Compound  Case  Functional  Remark  Effective coordination number of Sn  Largest Sn displacement magnitude u_max from ideal positions [Å]  Largest O displacement magnitude u_max from ideal positions [Å]
anatase-type TiO₂–SnO₂ superlattice with (100) stacking  2 and 2 cation planes in turn, stress-free, space group Pmna  r2SCAN+rVV10  not checked against measurements  6  0.03  0.09